DFT results

| crystal | space group | method | shear modulus μ [GPa] | E [GPa] |
|---|---|---|---|---|
| Pd$_{4}$SnSb$_{12}$ | No. 204 | r2SCAN meta-GGA | 24 | 64 |
| Ta$_{2}$Os$_{2}$Ga | No. 166 | r2SCAN meta-GGA | 120 | 314 |
| MgPt$_{2}$In | No. 139 | r2SCAN meta-GGA | 65 | 172 |
| Mg$_{3}$MnO$_{4}$ | No. 221 | r²SCAN+rVV10 | 112 | 275 |
| SrSn | No. 63 | r2SCAN meta-GGA | 23 | 58 |
| ZrAu$_{2}$Zn | No. 225 | DFT (PBE) | 22 | 62 |
| Cu$_{2}$BrCl | No. 115 | r²SCAN+rVV10 | 9 | 27 |
| Li4Ti4NbVF30 | I41/a | r²SCAN+rVV10 | 18 | 45 |
| Sc$_{4}$Ag$_{2}$ZnSn$_{2}$ | No. 164 | r2SCAN meta-GGA | 18 | 48 |
| Sc$_{2}$Pt$_{3}$Ge$_{2}$ | No. 55 | r2SCAN meta-GGA | 81 | 209 |
| CsNaLa$_{2}$O$_{4}$ | No. 2 | r²SCAN+rVV10 | 28 | 73 |
| Sc$_{3}$Ni$_{4}$Si$_{4}$ | No. 71 | r2SCAN meta-GGA | 101.7 | 249 |
| Li$_{2}$CuP | No. 194 | DFT (PBE) | 45 | 109 |
| WB$_{3}$P$_{5}$ | No. 156 | r2SCAN meta-GGA | 140.9 | 329 |
| ScNi$_{3}$Be$_{2}$ | No. 191 | r2SCAN meta-GGA | 97 | 241 |
| SrBe$_{2}$N$_{2}$ | No. 164 | r²SCAN+rVV10 | 116 | 275 |
| NaMnCrF6 | P321 | r²SCAN+U | 27 | 73 |
| HfNiAl | No. 189 | DFT (PBE) | 74.8 | 192 |
| Sc$_{2}$InCl$_{2}$F$_{5}$ | No. 123 | r²SCAN+rVV10 | 27 | 71 |
| Tl$_{2}$SiTeO$_{6}$ | No. 146 | r²SCAN+rVV10 | 31.7 | 76.5 |
| anti-CdCl2-type Cs$_{2}$O | - | r²SCAN+rVV10 | 7 | 17 |
| Tl$_{3}$VS$_{4}$ | No. 217 | r²SCAN+rVV10 | 9 | 24 |
| NbBO$_{4}$ | No. 88 | r2SCAN meta-GGA | 138.2 | 359 |
| LaGdAu | No. 62 | r2SCAN meta-GGA | 15 | 40 |